Computed values

MS-PBEl predicts that MgTiRu₂ (P4/mmm, No. 123) has an E_f of -0.33 eV per atom.

PET-OMat-S (machine-learned potential) gives InCuSb (F4̄3m, No. 216) an E_f of 0.03 eV per atom.

DFT (PBEsol) predicts that cubic VFeSb has an E_f of -0.27 eV per atom.

rMS-RPBEl gives FeNiF₆ (R3̄, No. 148) (remark: doubtful: it includes the strain energy of another functional's geometry) an E_f of -1.73 eV per atom.

DFT (PBEsol) gives Mn₄Pd₃Cu (P4/mmm, No. 123) (remark: not the ground state) an E_f of 0.02 eV per atom.

DFT-LDA gives CaGa6 (P4/mmm) (remark: doubtful: it includes the strain energy of another functional's geometry) an E_f of -0.27 eV per atom.

DFT (PBEsol) predicts that KCaAt₃ (P6₃/mmc, No. 194) has an E_f of -1.45 eV per atom.

In experiments on Na2TiO3 (phase not stated), the formation enthalpy is -1591.2 kJ/mol (298 K). DFT (r2SCAN) predicts that Na₂TiO₃ (C2/c, No. 15) has an E_f of -2.67 eV per atom.

PET-OMat-S (machine-learned potential) gives TaNi₆Si₄ (P6̄m2, No. 187) an E_f of -0.52 eV per atom.

r2SCAN+rVV10 gives GaSi2HS (P3m1) an E_f of -0.28 eV per atom.

MACE-MPA-0 (machine-learned potential) gives Be₄Te₃O (P4̄3m, No. 215) an E_f of -0.64 eV per atom.

DFT (PBEsol) gives ordered Zn₀.₇₅Hg₀.₂₅S₀.₂₅Se₀.₂₅Te₀.₅ (Cm, No. 8) an E_f of -0.43 eV per atom.

hybrid DFT (HSE06) gives AlSc₄Zr (P4/mmm, No. 123) (remark: doubtful: it includes the strain energy of another functional's geometry) an E_f of -0.15 eV per atom.

r2SCAN+SOC predicts that Hf2Nb2CN (Cmmm) has an E_f of -0.90 eV per atom.

r2SCAN-L predicts that ThSi2-type BaGe2 (I41/amd) has an E_f of -0.57 eV per atom.

MACE-MPA-0 (machine-learned potential) gives CdZn₆Te₇ (R3m, No. 160) an E_f of -0.49 eV per atom.